alpha-ZrNI (Pmmn) by PBE+D3(BJ) → calculated min. direct gap 1.253 eV
SSeSn (P3m1) by r²SCAN+D3(BJ) → calculated min. direct gap 1.198 eV